Calculated properties

We ran PBEsol on orthorhombic Hf3In5 (space group Pmmm, No. 47) and found that its volume is 21 Å³ per atom. When orthorhombic SrCuMn2F8 (space group Cmmm, No. 65) (on the lattice of SrCuFe2F8) is calculated with PBEsol+DMFT, the largest lasting moment of a d shell in the paramagnet is 4.903 μB and the largest instantaneous moment of a d shell is 4.912 μB. We ran PBEsol on NbMoCr3C2 (space group Cm) (+2% uniaxial strain along [001], other dimensions held) (remark: doubtful: the average over energy may be far from the value at the Fermi level itself, and can even change the other way) and found that its density of states within about 0.2 eV of the Fermi level is 0.682 states/eV per atom. We ran PBEsol on tetragonal Tl3SeO4F (space group I4/mcm, No. 140) and found that its formation energy is -1.0 eV per atom. When tetragonal Hf2Ru (space group I4/mmm, No. 139) is calculated with r2SCAN, the density of states within about 0.2 eV of the Fermi level is 0.941 states/eV per atom and the mean Fermi velocity is 3.509 10⁵ m/s. When cubic Mn3Si (space group Fm-3m, No. 225) is calculated with PBEsol (remark: doubtful), the magnetic moment is 0.3 μB per atom. When monoclinic TaNb3As2P2 (space group C2, No. 5) (+4.5% biaxial strain in the (001) plane) is calculated with PBEsol, the volume is 18 Å³ per atom. When tetragonal CdPbSeTe (space group P4/nmm, No. 129) (at 1 GPa) is calculated with MS-B86bl, the volume is 29 Å³ per atom. When cubic Ru3Ge (space group Fm-3m, No. 225) is calculated with WC, the density of states within about 0.2 eV of the Fermi level is 1.389 states/eV per atom, the mean Fermi velocity is 2.271 10⁵ m/s, the spin polarisation near the Fermi level is 6.65 % and the largest spin moment on one atom is 0.912 μB. When rhombohedral PtAg (space group R-3m, No. 166) is calculated with TPSS, the density of states within about 0.2 eV of the Fermi level is 0.695 states/eV per atom and the mean Fermi velocity is 5.249 10⁵ m/s. When rhombohedral HgCdSTe (space group R3m, No. 160) (+2% biaxial strain in the (0001) plane) is calculated with r2SCAN, the lowest optical phonon at the zone centre (negative if imaginary) is 19.43 cm⁻¹. We ran mBEEF on As8SeS5 (space group C2/m) (remark: doubtful: the gap is so narrow that the bands may be crossed or inverted) and found that its computed smallest direct gap is 0.038 eV.